DFT results

At the r2SCAN+rVV10 level, the reaction O-H* + HfCp(OMe)3 → O-Hf(OMe)3* + CpH (HfCp(OMe)3 = (cyclopentadienyl)trimethoxohafnium) on a-SiO2 (4.1 OH/nm²) (1.45 nm² of surface per supercell) (remark: this method missed its lab check on barriers; one patch of a glass that a learned potential made; the reference surface relaxed to a lower form; the slab has a lower form) shows an E_TS relative to the separated reactants of -0.41 eV.

According to GGA-PBEsol, antisite mixing between the sublattices of zirconium trialuminide (Pm-3m) (degree of long-range order η = 0.74, 1 for perfect order, 0 for a random alloy) has a N(E_F) of 0.44 states/(eV atom) and a per-atom energy increase over the pristine crystal of 0.119 eV per atom.

According to r2SCAN+rVV10, the band of the symmetric Si-H stretch of SiH3 bonded to Sn (one mode per cell) at the reacting site after the step SiH4(g) → SiH3* + H* (at the two atoms of one dimer (bare Si and bare Sn)) on clean Si(001)-(2×1) surface (computational cell 2.4 nm² in area) (remark: the product may have lower forms) has a harmonic frequency of 2198 cm-1, an anharmonic vibrational frequency in the Morse approximation of 2120 cm-1 and a harmonic frequency with H replaced by D of 1565 cm-1.

At the GGA-PBEsol level, the band of the bend of CH bonded to two C and Ru (mixed with the bend of NH bonded to C and Ru; C-C stretch of CH bonded to two C and Ru; the 7th highest in wavenumber of 7 such; 5 modes per cell) at the reacting site after the step aniline → NHPh* + H* (aniline dissociates at a bond to H) on bare (0001)-oriented Ru (computational cell 1.0 nm² in area) (remark: such values missed their lab check in r2SCAN+rVV10; the product may have lower forms) shows an intensity-weighted harmonic frequency ΣI_iω_i/ΣI_i of 757 cm-1.

According to optB88-vdW on rev-vdW-DF2 geometries, an ordered monolayer of the alcohol C12H26O (R-OH → RO* + H*, R = dodecyl, H* on a surface anion) on bare monoclinic WO3(001) (1.84 molecules per nm², 1 per cell) (remark: this kind of calculation missed its lab check; such changes were mostly too negative; protons moved, so the layer isn't quite the equation's product) has a coating-induced work function change Δφ from the vacuum level shift under flat-band conditions of -1.11 eV.

At the r2SCAN+rVV10 level, layered hexagonal (held flat) GaN with Y on 16.7% of the cation sites (clamped to the wurtzite phase's (0001) plane at +1% biaxial strain, one quasi-random Ga40Y8N48 cell) (remark: not checked against measurements) shows an energy relative to the wurtzite film of 402.8 meV per formula unit.

According to ωB97M-V//ωB97X-D3(BJ), the reaction AuF3(g) + e⁻ → AuF2(g) + F⁻(g) (remark: not checked against measurements) has an E_th (thermochemical, 0 K) of -1.60 eV.

At the r2SCAN+rVV10 level, the reaction Et2S → C4H9S* + H* (by C-H scission, with the H going to the surface's N; Et2S = diethyl sulfide) on bare TiN(100) (1.16 nm² cell) (remark: not checked against measurements) shows an adsorbed-product state energy with respect to the isolated reactants of 0.00 eV.

According to HSE06 on r2SCAN+rVV10 geometries, Y in place of Hf paired with a vacancy of O at the head-to-tail 90° domain wall on (011) in polar orthorhombic (Pca21) HfO2 (a twin that exchanges b and c, by the operation (a,c,b), charge +1, defect at (0.5, 0, 0.5) and (0.25, -0.25, 0.75) of the non-polar parent's cell, 3-fold O site, one defect per 74 Å² of wall) (remark: not checked against measurements; the periodic cell distorts the wall's potential step; the wall slides freely from some places; uncorrected for its images' field, which can attract the wall) has a trapping energy of the defect at the domain wall, positive if attractive of 0.878 eV.

At the harmonic transition-state theory on RPBE//rev-vdW-DF2 level, MoO2(C2H5)Cl* dissociation into MoO2Cl* and C2H5* on Mo(110) (remark: the barrier may be too low, as DFT didn't follow the whole path; an earlier saddle may be higher) shows a log10 k_f(200 °C) in s⁻¹ of 8.6, a log10 k_f(300 °C) in s⁻¹ of 9.3, a log10 k_f(400 °C) in s⁻¹ of 9.8 and a base-10 logarithm of the per-site reverse rate constant in s⁻¹ at 300 °C and unit coverages of 6.1.

According to HSE06 hybrid DFT, a silicon interstitial in beta-silicon nitride (P6_3/m) (N↑ − N↓ equivalent to 1 μB at q = -1 and 0 μB at q = -2) has a (-/2-) CTL above the VBM of 4.58 eV and a (-/2-) CTL below the CBM of 1.19 eV.

At the r2SCAN meta-GGA level, the Σ9 (110) twist grain boundary in bcc W (remark: not checked against measurements) shows a W_sep of 5.46 J m-2.

At the GGA-PBEsol level, O(i) diffusion in cubic aluminum arsenide (path: the lowest for long-range travel, charge -2) (remark: a rival form or path lies close; not checked against measurements) shows a lowest principal component of the activation elastic dipole tensor, transition state minus the orientation average of the ground state (positive if the crystal expands) of -8.7 eV, a middle eigenvalue of ΔP = P_saddle − ⟨P_ground state⟩, with ⟨ ⟩ the average over orientations (positive for lattice expansion) of -6.4 eV and a ΔP_max, largest principal elastic dipole of the transition state after subtracting the orientation-averaged ground-state dipole (positive for dilatation of the crystal) of 8.7 eV.

According to RPBE on rescaled r2SCAN geometries, a freestanding 4.02 nm (110) film of IrAl (Pm-3m) (19 ML thick) has a N(E_F) of 0.227 states/(eV atom).

According to HSE06 on r2SCAN geometries, an O atom (bonded to 2 Ga and 2 Zn; 2.99 Å from the defect) at an O vacancy holding one H (charge -1; as H on metal; the missing O was bonded to 1 In, 1 Ga and 1 Zn; nearest metals Zn at 1.5 Å, Ga at 1.6 Å, In at 2.4 Å, Ga at 3.1 Å and Zn at 3.3 Å) in amorphous 1:3:2 indium-gallium-zinc oxide (remark: such values missed their lab check; a learned potential made the glass; the structure isn't a minimum in HSE06; metals trap two of the electrons, and in HSE06 such forms are almost never as stable as charge +1) has a ¹⁷O quadrupole coupling constant (C_Q) of -1.82 MHz.

According to r2SCAN meta-GGA, an O atom (bonded to 2 In, 1 Ga and 1 Zn at 1.87 to 2.18 Å) in low-density a-InGaZnO4 model with ρ = 5.24 g·cm⁻³ (quenched structure 4, no defects) (remark: such values missed their lab check; a learned potential made the glass; the sign means little, as η is near 1) has a ¹⁷O quadrupole coupling constant (C_Q) of 1.98 MHz and an electric field gradient asymmetry parameter of 0.96.